Simulation summary

formula & symmetry & system & expt. & functional & remark & result \\
\hline
CoAgSn4 & P4/mmm & - & - & HSE03 & - & near-Fermi-level density of states (DOS, window half-width ≈ 0.2 eV) 0.485 states/eV per atom \\
hexagonal AlYCO & P6$_3$mc & - & - & TPSSh & - & calculated VBM–CBM gap 2.00 eV \\
tetragonal RbCs$_3$Te$_2$ & P$\bar{4}$m2 & - & - & HSE06 hybrid DFT & - & calculated VBM–CBM gap 2.51 eV \\
NaIn3P2Te2 & P-4m2 & -3% biaxial strain in the (001) plane & - & HISS & - & calculated VBM–CBM gap 1.43 eV \\
MgAg2SiTe4 & #82 & - & - & HSE06 hybrid DFT & - & calculated VBM–CBM gap 1.80 eV \\
OsTl2 & I4/mmm & - & - & vdW-DF3-opt1 & - & near-Fermi-level density of states (DOS, window half-width ≈ 0.2 eV) 1.022 states/eV per atom; Fermi-surface average of v$_F$ 2.966 10⁵ m/s \\
Ti2Ge & P63/mmc & - & - & MACE-MPA-0 (machine-learned potential) & - & mean atomic volume 15.8 Å³ per atom \\
Ga2AlBN4 & R3m & - & - & rMS-RPBEl & - & mean atomic volume 9.9 Å³ per atom \\
trigonal VHf$_4$S$_6$Se$_4$ & P3m1 & lattice fixed to that of Hf$_4$ZrS$_6$Se$_4$ & - & DFT-LDA & - & net magnetization 0.07 μB/atom \\
orthorhombic Ga$_3$MgBa & F222 & - & - & DFT-LDA & - & mean atomic volume 22.4 Å³ per atom \\
MgB2C2 & Pnnm & - & - & DFT (PBEsol) & - & mean atomic volume 9.2 Å³ per atom \\
trigonal Ga$_2$ZnCu$_2$Mg & P$\bar{3}$m1 & - & - & PET-MAD-S 1.6 (machine-learned potential) & - & mean atomic volume 14.9 Å³ per atom \\
LaNbSe4 & C2/c & - & - & r2SCAN meta-GGA & doubtful: the gap is so narrow that the bands may be inverted & average electron effective mass 0.42 m_0 \\
orthorhombic Au$_5$Pt & Cmmm & - & - & AM05 & - & heat of formation 0.03 eV per atom \\
monoclinic CaO$_2$ & C2/c & (001) plane strained biaxially by -4.5% & - & TASK & - & calculated direct band gap 4.080 eV \\
Sr2CaB2O6 & C2/m & - & - & r2SCAN meta-GGA & - & heat of formation -3.11 eV per atom \\
Ta2VC & P63/mmc & on the lattice of Ta2AlC & - & rev-vdW-DF2 & - & near-Fermi-level density of states (DOS, window half-width ≈ 0.2 eV) 1.111 states/eV per atom; spin polarization near the Fermi level 0.26 %; max. atomic spin moment m$_s$ 0.363 μB \\
cubic FeLaF$_6$ & Fm$\bar{3}$m & - & - & SCAN & - & max. atomic spin moment m$_s$ 4.307 μB \\
orthorhombic Pb$_4$S$_3$Te & Cmmm & - & - & HSE06 hybrid DFT & - & highest phonon frequency at q = 0 for the cell used in the calculation 204.7 cm⁻¹ \\
tetragonal TiZrGe$_2$Sb$_2$ & P4mm & - & - & PET-MAD-S 1.6 (machine-learned potential) & - & bulk modulus B$_0$ 89 GPa \\
triclinic AlPS$_2$Se$_2$ & P1 & - & - & DFT-LDA & - & calculated direct band gap 1.883 eV \\
La3ZnAl3Si2 & P-62m & - & - & r2SCAN meta-GGA & - & near-Fermi-level density of states (DOS, window half-width ≈ 0.2 eV) 0.350 states/eV per atom \\
tetragonal Fe$_2$Sr$_2$OS$_2$Cl$_2$ & I4/mmm & -1% uniaxial deformation along [001] & - & optB86b-vdW & - & net magnetization 0.89 μB/atom \\
hexagonal ZnCr$_2$B & P6$_3$/mmc & - & - & DFT (PBEsol) & - & heat of formation 0.05 eV per atom \\
tetragonal Sn$_2$Hf$_2$SeS & P4mm & - & - & N12 & - & mean atomic volume 20.1 Å³ per atom \\
monoclinic Al$_2$Te$_3$ & Cc & - & - & DFT (PBEsol) & - & static k value 11.4 \\
rhombohedral Cu$_3$IrHgMg & R3m & - & - & DFT-LDA & - & near-Fermi-level density of states (DOS, window half-width ≈ 0.4 eV) 0.418 states/eV per atom; energy relative to the composition-weighted average of Mg$_2$IrCu$_3$ and Hg$_2$IrCu$_3$ in their R$\bar{3}$m forms -43.33 meV per atom \\
orthorhombic Zr$_3$Sb & Pmmn & - & - & r2SCAN meta-GGA & - & calculated VBM–CBM gap 0.00 eV \\
rhombohedral Zn$_2$Mg$_2$S$_3$Te & R3m & (0001) plane strained biaxially by -0.75% & - & r2SCAN meta-GGA & - & mean atomic volume 23.2 Å³ per atom \\
tetragonal Al$_2$Se$_3$ & I4$_1$md & - & Al2Se3 (phase not stated): formation enthalpy -129 kcal/mol (298 K) & SevenNet-l3i5 (machine-learned potential) & - & heat of formation -0.85 eV per atom \\
tetragonal InPt$_2$Sr$_2$Si & P4mm & - & - & r2SCAN meta-GGA & - & mean atomic volume 25.2 Å³ per atom \\
Na2SrSnI6 & R3 & - & - & HSE06 hybrid DFT & - & calculated direct band gap 3.764 eV \\